Simulation summary

## the transition state in the aqueous cleavage of the Hf-O bond of Hf(OH)3-OHf(OH)3 (a cluster model of HfO2) by acid hydrolysis with H3O⁺, 4 further explicit waters, etchant at 1 mol/L, hydrolysis; at this point: Hf-O breaks
B3LYP-D4/C-PCM results
Hf-O distance (bond to the leaving group): 2.985 Å
magnitude of the imaginary frequency: 105 cm-1